Relaxed structures from a DFT study of Cl at the Σ9 (221)[1-10] symmetric tilt grain boundary in bcc W

They can include metastable forms and reference structures, such as a clean host or a free molecule. Learned potentials proposed many of the starting structures, and made any amorphous part.

A periodic cell (ClW147), relaxed in r2SCAN with the first 21 atoms held:
148
Lattice="11.2041 -6.7224 0 2.2408 6.7224 0 0 0 26.5355" pbc="T T T"
W 1.91 5.359 0.005
W 10.333 -1.673 0.232
W 1.039 2.964 0.796
W 5.699 3 0.773
W 7.982 -3.824 0.975
W 3.435 1.227 1.162
W 10.158 -5.342 1.298
W 7.951 1.396 1.281
W 1.156 0.064 1.926
W 5.783 0.05 1.89
W 12.121 0.029 24.604
W 3.322 0.076 24.6
W 5.559 1.39 25.25
W 9.988 1.42 25.211
W 1.021 1.227 25.325
W 9.931 -3.832 25.562
W 7.912 2.999 25.694
W 3.281 2.976 25.755
W 7.577 -1.688 26.28
W 4.79 -1.349 26.514
W 4.476 5.327 26.528
W 10.192 0.074 2.021
W 3.465 -1.511 2.437
W 7.986 -1.51 2.434
W 12.374 -1.522 2.51
W 3.441 3.712 2.742
W 5.707 -3.002 2.808
W 10.171 -3.021 2.93
W 5.678 2.232 3.434
W 7.929 -4.508 3.53
W 1.224 2.225 3.466
W 10.187 -5.989 4.028
W 3.457 0.742 3.96
W 7.923 0.748 3.996
W 5.692 -0.786 4.502
W 3.456 5.921 4.524
W 10.167 -0.78 4.566
W 7.923 -2.264 5.045
W 5.685 4.443 5.027
W 12.419 -2.285 5.062
W 3.45 2.956 5.541
W 7.916 2.962 5.545
W 10.178 -3.772 5.58
W 1.219 1.453 6.102
W 5.677 1.464 6.081
W 10.162 1.458 6.11
W 3.449 -0.042 6.617
W 7.912 -0.041 6.622
W 12.417 -0.049 6.64
W 5.674 -1.54 7.143
W 10.17 -1.553 7.158
W 3.452 5.176 7.157
W 12.415 -3.05 7.709
W 7.911 -3.042 7.682
W 5.68 3.684 7.692
W 10.164 -4.544 8.198
W 3.444 2.198 8.208
W 7.91 2.186 8.197
W 1.207 0.708 8.73
W 5.686 0.709 8.719
W 10.145 0.679 8.71
W 7.92 -0.833 9.235
W 3.435 -0.813 9.268
W 12.409 -0.836 9.262
W 5.647 -2.32 9.786
W 10.17 -2.326 9.764
W 3.444 4.415 9.801
W 7.892 -3.811 10.326
W 5.682 2.931 10.427
W 1.197 2.917 10.473
W 10.115 -5.29 10.749
W 7.945 1.371 10.838
W 3.463 1.455 10.8
W 10.158 -0.183 11.294
W 1.156 -0.105 11.335
W 5.714 -0.149 11.289
W 7.888 -1.598 11.865
W 12.379 -1.434 11.974
W 3.446 -1.311 12.045
W 5.655 -2.98 12.415
W 10.062 -3.005 12.436
W 3.45 3.725 12.487
W 10.344 1.72 13.013
W 4.824 1.357 13.248
Cl 7.906 1.506 13.187
W 10.89 -5.382 13.258
W 2.265 1.378 13.254
W 12.262 -3.007 14.06
W 5.639 3.789 14.111
W 7.807 -2.797 14.257
W 9.993 -1.329 14.522
W 3.306 5.489 14.453
W 5.579 -1.323 14.565
W 3.335 -0.031 15.198
W 12.192 -0.016 15.187
W 7.775 0.153 15.225
W 1.036 1.527 15.72
W 5.558 1.587 15.781
W 10.02 1.598 15.757
W 3.285 3.036 16.039
W 10.024 -3.669 16.103
W 7.789 3.113 16.199
W 12.255 -2.205 16.715
W 7.787 -2.123 16.774
W 5.517 4.541 16.759
W 3.281 5.999 17.244
W 5.528 -0.678 17.28
W 10.015 -0.7 17.257
W 10.011 -5.918 17.79
W 3.28 0.822 17.802
W 7.778 0.822 17.806
W 7.779 -4.424 18.321
W 1.047 2.29 18.31
W 5.518 2.311 18.331
W 5.525 -2.927 18.834
W 10.016 -2.946 18.819
W 3.276 3.777 18.826
W 12.248 -1.461 19.363
W 3.273 -1.443 19.372
W 7.772 -1.441 19.365
W 1.037 0.039 19.899
W 10.013 0.043 19.889
W 5.518 0.059 19.904
W 10.011 -5.192 20.414
W 3.274 1.542 20.432
W 7.759 1.556 20.419
W 7.766 -3.691 20.947
W 1.04 3.02 20.974
W 5.516 3.047 20.985
W 5.519 -2.191 21.46
W 10.005 -2.215 21.473
W 3.273 4.504 21.488
W 12.231 -0.753 22.001
W 3.272 -0.724 22.002
W 7.766 -0.704 21.965
W 1.032 0.774 22.548
W 5.515 0.818 22.526
W 9.996 0.784 22.499
W 10.008 -4.49 23.017
W 7.758 2.287 23.04
W 3.271 2.282 23.078
W 7.765 -2.976 23.583
W 12.213 -2.998 23.734
W 5.525 3.771 23.746
W 5.564 -1.462 24.005
W 9.938 -1.496 24.088
W 3.248 5.225 24.083
W 7.774 0.11 24.534

A periodic cell (W148), relaxed in r2SCAN with the first 21 atoms held:
148
Lattice="11.2041 -6.7224 0 2.2408 6.7224 0 0 0 26.5355" pbc="T T T"
W 1.91 5.359 0.005
W 10.333 -1.673 0.232
W 1.039 2.964 0.796
W 5.699 3 0.773
W 7.982 -3.824 0.975
W 3.435 1.227 1.162
W 10.158 -5.342 1.298
W 7.951 1.396 1.281
W 1.156 0.064 1.926
W 5.783 0.05 1.89
W 12.121 0.029 24.604
W 3.322 0.076 24.6
W 5.559 1.39 25.25
W 9.988 1.42 25.211
W 1.021 1.227 25.325
W 9.931 -3.832 25.562
W 7.912 2.999 25.694
W 3.281 2.976 25.755
W 7.577 -1.688 26.28
W 4.79 -1.349 26.514
W 4.476 5.327 26.528
W 10.197 0.082 2.019
W 3.471 -1.497 2.439
W 7.994 -1.496 2.433
W 12.381 -1.509 2.51
W 3.449 3.729 2.741
W 5.715 -2.987 2.809
W 10.179 -3.004 2.93
W 5.687 2.253 3.433
W 7.94 -4.487 3.527
W 1.234 2.243 3.464
W 10.197 -5.965 4.028
W 3.468 0.767 3.961
W 7.934 0.773 3.996
W 5.705 -0.755 4.501
W 3.468 5.949 4.526
W 10.179 -0.752 4.566
W 7.938 -2.23 5.044
W 5.7 4.475 5.028
W 12.434 -2.255 5.062
W 3.466 2.99 5.543
W 7.932 3.001 5.543
W 10.194 -3.738 5.577
W 1.236 1.491 6.101
W 5.696 1.506 6.086
W 10.178 1.5 6.109
W 3.467 0.003 6.617
W 7.931 0.007 6.62
W 12.436 -0.011 6.636
W 5.693 -1.487 7.138
W 10.189 -1.509 7.158
W 3.47 5.22 7.158
W 7.937 -2.986 7.678
W 12.433 -3.007 7.711
W 5.7 3.738 7.694
W 10.187 -4.494 8.194
W 3.467 2.251 8.214
W 7.937 2.252 8.204
W 10.177 0.741 8.7
W 1.228 0.756 8.729
W 5.71 0.783 8.727
W 7.945 -0.755 9.232
W 12.427 -0.791 9.259
W 3.464 -0.748 9.272
W 5.69 -2.207 9.743
W 10.183 -2.263 9.773
W 3.467 4.462 9.803
W 7.932 -3.724 10.322
W 1.21 2.968 10.477
W 5.723 3.019 10.461
W 10.133 -5.243 10.741
W 3.485 1.513 10.81
W 7.995 1.513 10.819
W 1.167 -0.072 11.327
W 10.162 -0.103 11.268
W 5.802 -0.021 11.329
W 7.939 -1.415 11.947
W 12.379 -1.39 11.984
W 3.463 -1.225 12.051
W 5.751 -2.88 12.289
W 10.026 -2.994 12.433
W 3.445 3.75 12.482
W 10.368 1.674 13.025
W 10.902 -5.374 13.249
W 2.255 1.397 13.257
W 4.82 1.368 13.268
W 7.608 1.689 13.506
W 12.239 -2.999 14.046
W 5.681 3.765 14.064
W 7.71 -2.897 14.237
W 3.293 5.489 14.438
W 5.53 -1.379 14.565
W 9.986 -1.394 14.551
W 3.327 -0.058 15.194
W 12.156 -0.048 15.165
W 7.734 -0.079 15.283
W 1.018 1.5 15.709
W 9.938 1.498 15.704
W 5.551 1.512 15.776
W 3.279 2.997 16.016
W 9.977 -3.733 16.077
W 7.753 3.007 16.196
W 12.245 -2.251 16.705
W 5.494 4.483 16.733
W 7.752 -2.233 16.792
W 3.262 5.958 17.234
W 5.495 -0.754 17.294
W 9.998 -0.77 17.264
W 9.987 -5.965 17.772
W 3.26 0.776 17.797
W 7.752 0.755 17.832
W 7.753 -4.489 18.312
W 1.029 2.25 18.299
W 5.498 2.258 18.33
W 5.497 -2.981 18.843
W 10 -2.998 18.813
W 3.263 3.736 18.815
W 3.251 -1.488 19.37
W 7.754 -1.497 19.375
W 12.236 -1.503 19.357
W 1.02 0.001 19.89
W 5.496 0.014 19.904
W 10.001 -0.004 19.888
W 9.999 -5.232 20.408
W 3.257 1.505 20.428
W 7.743 1.512 20.424
W 7.754 -3.733 20.944
W 1.028 2.988 20.966
W 5.498 3.011 20.98
W 5.504 -2.226 21.461
W 9.995 -2.249 21.472
W 3.26 4.475 21.486
W 3.258 -0.752 22
W 12.222 -0.778 21.999
W 7.754 -0.737 21.965
W 1.023 0.752 22.545
W 5.505 0.793 22.526
W 9.987 0.759 22.499
W 10 -4.51 23.013
W 7.749 2.266 23.039
W 3.261 2.264 23.075
W 7.759 -2.994 23.585
W 12.208 -3.015 23.733
W 5.517 3.756 23.745
W 5.557 -1.477 24.006
W 9.935 -1.509 24.085
W 3.242 5.212 24.083
W 7.771 0.102 24.535

A periodic cell (ClW147), relaxed in r2SCAN with the first 21 atoms held:
148
Lattice="11.2041 -6.7224 0 2.2408 6.7224 0 0 0 26.5355" pbc="T T T"
W 1.91 5.359 0.005
W 10.333 -1.673 0.232
W 1.039 2.964 0.796
W 5.699 3 0.773
W 7.982 -3.824 0.975
W 3.435 1.227 1.162
W 10.158 -5.342 1.298
W 7.951 1.396 1.281
W 1.156 0.064 1.926
W 5.783 0.05 1.89
W 12.121 0.029 24.604
W 3.322 0.076 24.6
W 5.559 1.39 25.25
W 9.988 1.42 25.211
W 1.021 1.227 25.325
W 9.931 -3.832 25.562
W 7.912 2.999 25.694
W 3.281 2.976 25.755
W 7.577 -1.688 26.28
W 4.79 -1.349 26.514
W 4.476 5.327 26.528
W 10.193 0.094 2.021
W 3.472 -1.485 2.438
W 7.993 -1.485 2.436
W 12.373 -1.491 2.51
W 3.443 3.749 2.736
W 5.719 -2.974 2.813
W 10.172 -2.983 2.936
W 5.687 2.27 3.423
W 7.938 -4.468 3.536
W 1.222 2.269 3.459
W 10.188 -5.937 4.033
W 3.462 0.793 3.95
W 7.934 0.794 4.003
W 5.706 -0.729 4.503
W 3.459 5.985 4.515
W 10.173 -0.724 4.579
W 5.698 4.508 5.016
W 7.936 -2.202 5.058
W 12.419 -2.216 5.065
W 3.459 3.032 5.517
W 7.931 3.032 5.541
W 10.181 -3.697 5.594
W 1.223 1.541 6.096
W 5.693 1.542 6.073
W 10.174 1.543 6.129
W 3.459 0.048 6.592
W 7.928 0.044 6.635
W 12.422 0.043 6.645
W 5.695 -1.449 7.145
W 3.46 5.276 7.133
W 10.173 -1.453 7.184
W 7.927 -2.948 7.722
W 12.42 -2.943 7.701
W 5.699 3.79 7.663
W 10.174 -4.428 8.226
W 3.458 2.304 8.18
W 7.928 2.302 8.191
W 1.225 0.831 8.712
W 5.683 0.809 8.71
W 10.17 0.805 8.744
W 3.476 -0.676 9.239
W 7.924 -0.726 9.272
W 12.412 -0.705 9.275
W 3.457 4.577 9.716
W 10.177 -2.217 9.807
W 5.679 -2.148 9.79
W 5.679 3.107 10.336
W 1.222 3.066 10.434
W 7.929 -3.697 10.48
W 7.886 1.57 10.707
W 10.197 -5.184 10.808
W 3.482 1.601 10.777
W 1.297 0.023 11.284
W 10.13 -0.041 11.34
W 5.671 0.125 11.344
W 7.872 -1.356 11.963
W 3.479 -1.291 12.019
W 12.422 -1.213 12.062
W 3.462 3.905 12.246
W 5.583 -2.904 12.369
W 10.175 -2.977 12.473
W 8.719 1.358 13.198
W 11.597 -5.396 13.264
W 9.036 -5.334 13.266
Cl 6.254 1.382 13.465
W 3.102 1.759 13.503
W 7.771 -3.031 14.038
W 12.37 -2.99 14.064
W 5.487 3.645 14.093
W 10.013 -1.268 14.44
W 5.49 -1.578 14.638
W 3.315 5.212 14.585
W 3.252 -0.166 15.189
W 7.689 -0.086 15.202
W 12.302 -0.11 15.19
W 5.409 1.404 15.724
W 9.984 1.457 15.707
W 1.078 1.438 15.774
W 10.009 -3.777 16.029
W 7.743 2.934 16.144
W 3.276 2.929 16.194
W 7.78 -2.293 16.698
W 12.226 -2.3 16.734
W 5.503 4.401 16.753
W 9.997 -0.805 17.221
W 5.49 -0.823 17.263
W 3.271 5.9 17.283
W 3.27 0.687 17.822
W 7.741 0.703 17.781
W 12.238 0.719 17.785
W 7.759 -4.523 18.292
W 1.03 2.2 18.329
W 5.505 2.186 18.327
W 5.511 -3.036 18.81
W 9.997 -3.035 18.799
W 3.263 3.685 18.858
W 7.755 -1.533 19.335
W 3.262 -1.545 19.383
W 12.229 -1.539 19.369
W 1.022 -0.042 19.911
W 5.506 -0.038 19.895
W 9.996 -0.037 19.864
W 9.995 -5.26 20.407
W 3.262 1.46 20.443
W 7.751 1.47 20.407
W 7.754 -3.764 20.923
W 1.026 2.958 20.979
W 5.511 2.971 20.981
W 5.514 -2.262 21.452
W 9.989 -2.273 21.463
W 3.262 4.443 21.5
W 7.759 -0.765 21.948
W 3.266 -0.784 22.01
W 12.216 -0.803 22.005
W 9.987 0.737 22.49
W 5.511 0.767 22.524
W 1.02 0.73 22.554
W 9.995 -4.524 23.01
W 7.755 2.243 23.027
W 3.266 2.244 23.079
W 7.761 -3.013 23.578
W 12.204 -3.027 23.737
W 5.523 3.739 23.75
W 5.565 -1.493 24.003
W 9.932 -1.518 24.082
W 3.242 5.2 24.086
W 7.771 0.093 24.53

A periodic cell (ClW147), relaxed in r2SCAN with the first 21 atoms held:
148
Lattice="11.2041 -6.7224 0 2.2408 6.7224 0 0 0 26.5355" pbc="T T T"
W 1.91 5.359 0.005
W 10.333 -1.673 0.232
W 1.039 2.964 0.796
W 5.699 3 0.773
W 7.982 -3.824 0.975
W 3.435 1.227 1.162
W 10.158 -5.342 1.298
W 7.951 1.396 1.281
W 1.156 0.064 1.926
W 5.783 0.05 1.89
W 12.121 0.029 24.604
W 3.322 0.076 24.6
W 5.559 1.39 25.25
W 9.988 1.42 25.211
W 1.021 1.227 25.325
W 9.931 -3.832 25.562
W 7.912 2.999 25.694
W 3.281 2.976 25.755
W 7.577 -1.688 26.28
W 4.79 -1.349 26.514
W 4.476 5.327 26.528
W 10.195 0.077 2.022
W 3.468 -1.508 2.436
W 7.992 -1.507 2.436
W 12.372 -1.517 2.512
W 3.44 3.718 2.737
W 5.716 -3.003 2.808
W 10.171 -3.017 2.936
W 5.682 2.233 3.427
W 7.938 -4.504 3.537
W 1.22 2.232 3.467
W 10.188 -5.982 4.035
W 3.457 0.748 3.953
W 7.935 0.75 3.999
W 5.702 -0.782 4.497
W 3.454 5.93 4.519
W 10.175 -0.775 4.579
W 5.691 4.445 5.014
W 7.935 -2.259 5.055
W 12.418 -2.273 5.068
W 3.45 2.965 5.527
W 7.929 2.965 5.542
W 10.183 -3.759 5.598
W 1.218 1.468 6.103
W 5.687 1.463 6.068
W 10.176 1.472 6.127
W 3.449 -0.036 6.596
W 7.93 -0.036 6.632
W 12.424 -0.033 6.657
W 5.69 -1.537 7.132
W 3.452 5.185 7.149
W 10.177 -1.531 7.186
W 7.931 -3.036 7.714
W 12.42 -3.032 7.72
W 5.682 3.692 7.658
W 10.172 -4.517 8.232
W 3.45 2.193 8.195
W 7.924 2.197 8.183
W 1.224 0.717 8.733
W 5.676 0.695 8.686
W 10.17 0.719 8.745
W 3.458 -0.814 9.229
W 7.926 -0.824 9.259
W 12.417 -0.795 9.295
W 5.694 -2.305 9.756
W 10.169 -2.299 9.818
W 3.432 4.431 9.79
W 5.672 2.935 10.316
W 1.21 2.959 10.407
W 7.923 -3.792 10.473
W 7.877 1.442 10.736
W 10.189 -5.258 10.821
W 3.525 1.409 10.818
W 1.256 -0.105 11.31
W 5.674 -0.143 11.304
W 10.127 -0.114 11.335
W 3.431 -1.57 11.868
W 7.887 -1.43 11.973
W 12.422 -1.319 12.056
W 5.569 -3.012 12.436
W 3.48 3.725 12.387
W 10.181 -3.022 12.502
W 5.879 1.74 13.012
Cl 2.731 1.521 13.1
W 11.468 -5.408 13.332
W 8.917 -5.342 13.254
W 8.601 1.319 13.254
W 7.759 -3.003 14.061
W 12.396 -2.976 14.114
W 5.529 3.906 14.243
W 10.017 -1.241 14.44
W 5.481 -1.299 14.502
W 3.326 5.382 14.58
W 12.28 -0.059 15.196
W 7.685 -0.021 15.187
W 3.289 0.157 15.186
W 9.981 1.518 15.711
W 5.499 1.594 15.735
W 1.07 1.563 15.837
W 9.996 -3.705 16.021
W 7.756 3.049 16.087
W 3.301 3.103 16.209
W 7.756 -2.21 16.697
W 12.233 -2.208 16.754
W 5.53 4.597 16.774
W 5.51 -0.7 17.248
W 9.995 -0.735 17.227
W 3.276 6.025 17.292
W 9.995 -5.92 17.792
W 3.288 0.811 17.816
W 7.751 0.805 17.777
W 7.757 -4.438 18.288
W 1.037 2.297 18.349
W 5.521 2.296 18.324
W 9.992 -2.959 18.802
W 5.516 -2.941 18.805
W 3.277 3.781 18.86
W 7.756 -1.457 19.332
W 12.233 -1.461 19.378
W 3.275 -1.449 19.381
W 1.029 0.038 19.923
W 5.515 0.048 19.892
W 9.996 0.033 19.867
W 9.996 -5.192 20.411
W 3.271 1.538 20.445
W 7.754 1.542 20.399
W 7.755 -3.703 20.923
W 1.032 3.022 20.991
W 5.516 3.039 20.985
W 5.518 -2.203 21.447
W 9.99 -2.218 21.464
W 3.27 4.503 21.503
W 7.759 -0.716 21.946
W 12.217 -0.751 22.006
W 3.274 -0.729 22.009
W 5.516 0.81 22.521
W 9.987 0.78 22.49
W 1.024 0.773 22.557
W 9.996 -4.49 23.013
W 7.757 2.279 23.031
W 3.271 2.28 23.085
W 7.76 -2.981 23.576
W 12.204 -2.998 23.735
W 5.527 3.767 23.747
W 5.565 -1.467 24.003
W 9.931 -1.496 24.084
W 3.243 5.223 24.085
W 7.773 0.109 24.531

A periodic cell (ClW147), relaxed in r2SCAN with the first 21 atoms held:
148
Lattice="11.2041 -6.7224 0 2.2408 6.7224 0 0 0 26.5355" pbc="T T T"
W 1.91 5.359 0.005
W 10.333 -1.673 0.232
W 1.039 2.964 0.796
W 5.699 3 0.773
W 7.982 -3.824 0.975
W 3.435 1.227 1.162
W 10.158 -5.342 1.298
W 7.951 1.396 1.281
W 1.156 0.064 1.926
W 5.783 0.05 1.89
W 12.121 0.029 24.604
W 3.322 0.076 24.6
W 5.559 1.39 25.25
W 9.988 1.42 25.211
W 1.021 1.227 25.325
W 9.931 -3.832 25.562
W 7.912 2.999 25.694
W 3.281 2.976 25.755
W 7.577 -1.688 26.28
W 4.79 -1.349 26.514
W 4.476 5.327 26.528
W 10.179 0.092 2.021
W 3.459 -1.488 2.439
W 7.972 -1.487 2.438
W 12.356 -1.493 2.51
W 3.426 3.743 2.736
W 5.697 -2.977 2.816
W 10.149 -2.985 2.934
W 5.664 2.265 3.429
W 7.906 -4.47 3.537
W 1.197 2.264 3.456
W 10.159 -5.941 4.027
W 3.438 0.786 3.955
W 7.905 0.79 4.008
W 5.672 -0.738 4.511
W 3.429 5.978 4.513
W 10.135 -0.725 4.575
W 5.661 4.497 5.024
W 7.892 -2.207 5.062
W 12.383 -2.22 5.054
W 3.419 3.024 5.517
W 10.139 -3.698 5.581
W 7.888 3.021 5.558
W 1.18 1.532 6.089
W 5.649 1.53 6.082
W 10.125 1.539 6.131
W 3.41 0.036 6.599
W 7.876 0.034 6.646
W 12.372 0.038 6.632
W 3.407 5.263 7.135
W 5.633 -1.461 7.158
W 10.115 -1.456 7.176
W 7.862 -2.957 7.729
W 12.366 -2.948 7.684
W 5.636 3.775 7.682
W 10.114 -4.429 8.2
W 3.402 2.288 8.183
W 7.865 2.285 8.217
W 1.165 0.805 8.714
W 5.617 0.8 8.713
W 10.096 0.803 8.747
W 3.374 -0.704 9.251
W 7.846 -0.738 9.288
W 12.346 -0.699 9.252
W 3.394 4.592 9.743
W 5.607 -2.214 9.807
W 10.087 -2.211 9.791
W 1.157 3.095 10.314
W 5.601 3.052 10.401
W 7.833 -3.705 10.515
W 10.116 -5.172 10.706
W 7.809 1.52 10.799
W 3.362 1.592 10.776
W 10.101 -0.057 11.34
W 5.521 -0.036 11.309
W 1.151 0.159 11.341
W 3.303 -1.304 12.011
W 12.354 -1.335 11.95
W 7.819 -1.243 12.075
W 3.343 3.906 12.273
W 10.206 -2.999 12.434
W 5.529 -2.998 12.458
W 9.217 -5.391 13.23
W 6.313 1.353 13.247
Cl 11.69 -5.132 13.347
W 8.891 1.378 13.261
W 3.585 1.732 13.511
W 7.897 -3.016 14.01
W 12.421 -2.97 14.14
W 5.535 3.728 14.092
W 10.115 -1.296 14.446
W 5.578 -1.415 14.54
W 3.368 5.171 14.642
W 3.347 -0.135 15.221
W 7.801 -0.101 15.173
W 12.374 -0.118 15.223
W 1.187 1.415 15.683
W 10.094 1.471 15.699
W 5.551 1.449 15.774
W 7.835 2.94 16.041
W 10.081 -3.763 16.09
W 3.343 2.938 16.2
W 7.829 -2.29 16.695
W 12.298 -2.292 16.729
W 5.595 4.425 16.766
W 10.072 -0.794 17.223
W 5.585 -0.815 17.257
W 3.352 5.916 17.288
W 10.073 -5.999 17.785
W 3.325 0.703 17.829
W 7.82 0.727 17.774
W 7.814 -4.508 18.285
W 1.089 2.197 18.315
W 5.569 2.203 18.333
W 5.573 -3.027 18.803
W 10.056 -3.026 18.798
W 3.32 3.696 18.857
W 7.813 -1.523 19.334
W 3.324 -1.532 19.381
W 12.286 -1.535 19.372
W 1.071 -0.033 19.915
W 5.561 -0.026 19.887
W 10.049 -0.028 19.862
W 10.039 -5.252 20.408
W 3.308 1.467 20.443
W 7.798 1.481 20.399
W 7.796 -3.755 20.92
W 1.067 2.964 20.98
W 5.551 2.977 20.979
W 5.553 -2.254 21.448
W 10.028 -2.267 21.463
W 3.304 4.449 21.5
W 7.792 -0.76 21.945
W 3.3 -0.777 22.008
W 12.249 -0.797 22.005
W 10.014 0.742 22.488
W 5.542 0.771 22.521
W 1.047 0.735 22.554
W 10.021 -4.52 23.01
W 7.78 2.247 23.026
W 3.292 2.247 23.08
W 7.779 -3.008 23.575
W 12.223 -3.023 23.735
W 5.544 3.741 23.749
W 5.581 -1.489 24.003
W 9.948 -1.516 24.081
W 3.257 5.203 24.086
W 7.784 0.096 24.531

A periodic cell (ClW147), relaxed in r2SCAN with the first 21 atoms held:
148
Lattice="11.2041 -6.7224 0 2.2408 6.7224 0 0 0 26.5355" pbc="T T T"
W 1.91 5.359 0.005
W 10.333 -1.673 0.232
W 1.039 2.964 0.796
W 5.699 3 0.773
W 7.982 -3.824 0.975
W 3.435 1.227 1.162
W 10.158 -5.342 1.298
W 7.951 1.396 1.281
W 1.156 0.064 1.926
W 5.783 0.05 1.89
W 12.121 0.029 24.604
W 3.322 0.076 24.6
W 5.559 1.39 25.25
W 9.988 1.42 25.211
W 1.021 1.227 25.325
W 9.931 -3.832 25.562
W 7.912 2.999 25.694
W 3.281 2.976 25.755
W 7.577 -1.688 26.28
W 4.79 -1.349 26.514
W 4.476 5.327 26.528
W 10.187 0.094 2.019
W 3.461 -1.481 2.439
W 7.985 -1.483 2.435
W 12.362 -1.489 2.51
W 3.429 3.752 2.726
W 5.706 -2.97 2.802
W 10.161 -2.983 2.934
W 5.669 2.275 3.42
W 7.923 -4.466 3.533
W 1.203 2.267 3.462
W 3.443 0.796 3.95
W 10.171 -5.938 4.034
W 7.918 0.797 3.996
W 5.685 -0.725 4.498
W 3.434 5.983 4.52
W 10.155 -0.722 4.578
W 5.668 4.509 5.01
W 7.914 -2.198 5.051
W 12.394 -2.215 5.067
W 3.426 3.033 5.521
W 7.908 3.037 5.536
W 10.155 -3.696 5.596
W 1.19 1.541 6.099
W 5.662 1.545 6.065
W 10.148 1.545 6.126
W 7.903 0.048 6.625
W 3.419 0.054 6.591
W 12.388 0.043 6.651
W 5.656 -1.44 7.124
W 3.419 5.277 7.141
W 10.14 -1.451 7.184
W 5.653 3.802 7.65
W 7.895 -2.935 7.712
W 12.378 -2.944 7.71
W 10.139 -4.426 8.231
W 3.411 2.309 8.178
W 7.89 2.311 8.186
W 1.169 0.821 8.723
W 5.649 0.827 8.681
W 10.133 0.814 8.739
W 3.418 -0.676 9.241
W 7.872 -0.687 9.258
W 12.364 -0.709 9.291
W 10.129 -2.206 9.817
W 5.65 -2.14 9.758
W 3.386 4.549 9.765
W 5.64 3.109 10.285
W 7.871 -3.673 10.424
W 1.154 3.056 10.468
W 10.12 -5.183 10.825
W 3.421 1.606 10.75
W 7.861 1.602 10.757
W 1.226 -0.012 11.325
W 10.043 -0.01 11.335
W 5.629 0.167 11.338
W 3.382 -1.325 11.928
W 7.857 -1.329 11.955
W 12.348 -1.209 12.071
W 5.616 -2.857 12.305
W 3.445 3.845 12.416
W 10.07 -2.997 12.487
W 5.626 2.394 12.909
W 11.385 -5.34 13.257
W 2.979 1.313 13.309
W 8.275 1.32 13.348
W 10.987 1.402 13.277
W 5.625 -0.626 13.829
W 12.431 -3.028 14.034
W 7.742 -2.989 14.083
W 10.061 -1.35 14.487
W 3.325 5.441 14.482
Cl 4.261 -2.552 14.562
W 12.311 -0.092 15.167
W 3.362 -0.162 15.327
W 7.77 -0.241 15.265
W 5.541 1.382 15.65
W 10.016 1.44 15.739
W 1.138 1.46 15.721
W 10.052 -3.794 16.002
W 3.328 2.936 16.072
W 7.807 2.88 16.208
W 12.281 -2.303 16.711
W 7.798 -2.338 16.755
W 5.492 4.381 16.813
W 10.047 -0.831 17.243
W 5.558 -0.814 17.277
W 3.295 5.91 17.27
W 10.043 -6.004 17.774
W 3.305 0.715 17.831
W 7.783 0.696 17.811
W 7.794 -4.543 18.316
W 1.072 2.208 18.304
W 5.523 2.182 18.316
W 5.538 -3.038 18.824
W 10.035 -3.047 18.799
W 3.296 3.686 18.837
W 7.791 -1.552 19.365
W 3.288 -1.543 19.389
W 12.264 -1.543 19.364
W 1.048 -0.039 19.903
W 5.533 -0.038 19.896
W 10.03 -0.047 19.874
W 10.026 -5.263 20.405
W 3.284 1.463 20.444
W 7.77 1.466 20.411
W 7.78 -3.77 20.934
W 1.053 2.956 20.968
W 5.529 2.966 20.975
W 5.529 -2.263 21.456
W 10.018 -2.278 21.467
W 3.286 4.445 21.494
W 3.285 -0.783 22.012
W 7.776 -0.769 21.956
W 12.24 -0.804 22.001
W 10.003 0.734 22.492
W 5.526 0.766 22.525
W 1.037 0.729 22.552
W 10.014 -4.527 23.011
W 7.766 2.243 23.032
W 3.282 2.246 23.075
W 7.773 -3.012 23.579
W 12.218 -3.029 23.735
W 5.532 3.74 23.751
W 5.574 -1.492 24.005
W 9.944 -1.519 24.081
W 3.251 5.201 24.086
W 7.78 0.094 24.533
